Computed values

trigonal Sc$_{3}$Rh$_{2}$PdGa$_{3}$ (space group #157), neutral antisite Rh on the Ga sublattice, 27-atom supercell
functional: SCAN
density of states within about 0.4 eV of the Fermi energy: 0.585 states/eV per atom